DFT results

Compound & Symmetry & Theory & Result \\
\hline
WRh$_{2}$O$_{6}$ & P4$_{2}$/mnm & HSE06 hybrid DFT & calculated bandgap 1.23 eV \\
Bi2MgMnO6 & R3 & derived from displacements and Berry phases for the dielectric response (r2SCAN+U) & mean infrared-active phonon frequency 118 cm^-1 \\
(001) Sr$_{2}$SbCl surface & I4$_{1}$/amd & r2SCAN meta-GGA & surface energy per unit area 0.31 J m⁻² \\
(131) Pd$_{13}$Ge$_{2}$ surface & P-1 & r2SCAN meta-GGA & WF 4.97 eV \\
(10-12) Y$_{3}$Te$_{2}$S surface & P-3m1 & r2SCAN+rVV10 & surface energy per unit area 0.57 J m⁻² \\
(110) orthorhombic TiY$_{2}$O$_{5}$ surface & Pnma & r2SCAN meta-GGA & surface energy per unit area 1.07 J m⁻² \\
Pt$_{6}$SrAs$_{2}$ & Pa-3 & r2SCAN meta-GGA & spectral bandwidth of optical hyperbolicity 0.00 eV; CIELAB chroma 3; lightness index L* 77; CIELAB a* 1; CIE 1976 colour parameter b* 3; minimum principal-axis plasma energy ħω_p,min 1.85 eV \\
BaNi$_{2}$As$_{2}$O$_{8}$ & R-3 & r2SCAN+U & calculated E$_{g}$^dir 3.78 eV \\